Simulation summary

In2Te in Cmcm, No. 63 by r2SCAN+rVV10 → 11 component of the elastic stiffness tensor in Voigt notation 59.8 GPa, 12 component of the elastic stiffness tensor in Voigt notation 39.6 GPa, 13 component of the elastic stiffness tensor in Voigt notation 7.2 GPa, 22 component of the elastic stiffness tensor in Voigt notation 66.7 GPa, 23 component of the elastic stiffness tensor in Voigt notation 9.7 GPa, 33 component of the elastic stiffness tensor in Voigt notation 74.4 GPa
CuCa2 in Pnma, No. 62 by r2SCAN+rVV10 → 11 component of the elastic stiffness tensor in Voigt notation 33.9 GPa, 12 component of the elastic stiffness tensor in Voigt notation 19.7 GPa, 13 component of the elastic stiffness tensor in Voigt notation 16.5 GPa, 22 component of the elastic stiffness tensor in Voigt notation 46.5 GPa, 23 component of the elastic stiffness tensor in Voigt notation 20.0 GPa, 33 component of the elastic stiffness tensor in Voigt notation 41.9 GPa
Rh2AgF11 in I4/mcm, No. 140 by DFT-r2SCAN → 11 component of the elastic stiffness tensor in Voigt notation 70.4 GPa, 12 component of the elastic stiffness tensor in Voigt notation 38.7 GPa, 13 component of the elastic stiffness tensor in Voigt notation 19.5 GPa, 33 component of the elastic stiffness tensor in Voigt notation 56.7 GPa, 44 component of the elastic stiffness tensor in Voigt notation 2.2 GPa, 66 component of the elastic stiffness tensor in Voigt notation 27.6 GPa
C2H18N8O8P2 in P-1, No. 2 by r2SCAN+rVV10 → 45 component of the elastic stiffness tensor in Voigt notation 0.2 GPa, 46 component of the elastic stiffness tensor in Voigt notation -0.9 GPa, 56 component of the elastic stiffness tensor in Voigt notation 1.7 GPa